First-principles data

Task: estimate the G0W0@r2SCAN, with spin-orbit coupling where it matters, averaged at 300 K, over all directions result for HfO2 in Pmn21.
Answer: direction-averaged hole mass from G0W0 2.87 m_0

Q: What does r2SCAN+rVV10 give for CsDySb2Se5 in Pnma, No. 62 (remark: 4f moments left out)?
A: The total magnetic moment per atom is 0.00 μB/atom.

Q: What does HSE give for Rb9In4As7 in P-1, No. 2?
A: The calculated E_gap is 1.07 eV.

Q: What does r²SCAN give for RuBi2 in Pnnm, No. 58?
A: The E_f is 0.08 eV atom⁻¹.

Task: estimate the r2SCAN+rVV10 result for Cs4Ru(CN)6 in C2/m, No. 12.
Answer: total magnetic moment per atom 0.00 μB/atom

Task: estimate the HSE result for Mg6NiO8 in Fm-3m.
Answer: volume 9.6 Å3/atom

Q: What does r2SCANh give for Pb3W2O9 in R-3m?
A: The volume is 13.1 Å3/atom.

Q: What does r2SCAN+D3 give for PtRhTe3 in P6_3mc, No. 186?
A: The total magnetic moment per atom is 0.00 μB/atom.

Q: What does G0W0@r2SCAN (with r2SCAN's spin-orbit coupling added) give for Sr2AlVO6 in Fm-3m, No. 225?
A: The calculated E_g^dir (G0W0+SOC) is 2.80 eV and the calculated E_g,dir − E_g (G0W0+SOC) is 0.10 eV.

Task: estimate the Boltzmann equation in r2SCAN+U, with Al's mass set to 58.9 result for Ag4NiMnAl2O8 in P2/m, No. 10 (temperature: 300, mass of: Al, mass: 58.9) (remark: without scattering by spins).
Answer: directionally averaged κ_L at room temperature from the r2SCAN+U phonon BTE with one element's mass altered 24.29 W/m-K, lattice thermal conductivity along the most conductive direction at room temperature from the Boltzmann transport equation (r2SCAN+U, atomic mass of one element changed) 27.94 W/m-K, lowest directional κ_L at room temperature (r2SCAN+U, phonon BTE, one element's mass altered) 18.82 W/m-K, ratio of κ_ph in the most conductive direction to that in the least conductive at room temperature with one element assigned a different mass (BTE, r2SCAN with Hubbard U) 1.48, average κ_L without isotope scattering at room temperature (r2SCAN+U BTE, one element's mass changed) 24.72 W/m-K and κ_L along a at room temperature (r2SCAN+U BTE, one element's mass changed) 19.56 W/m-K

Q: What does r²SCAN give for the (103) surface plane of Tc2GaAlSi2 in P4mm, No. 99 (remark: may be polar)?
A: The surface energy per unit area is 2.26 J/m^2.

Task: estimate the r²SCAN result for the (111) surface plane of PbGa4S4 in Pa-3, No. 205.
Answer: surface energy per unit area 0.54 J/m^2